Computed values

## monoclinic HfO2 (P21/c), Sr on Hf's site next to interstitial H, charge 0, spin 1/2, about C1 symmetry, nucleus: Sr with 7 O at 2.30 to 2.49 Å and 1 H at 2.75 Å, part of the defect, 2.36 Å from the atom with the most spin
r2SCAN on HSE06 geometries results
remark: this charge is never the stable one; the sign means little, as η is near 1
⁸⁷Sr quadrupole coupling e²Qq/h: -80.3 MHz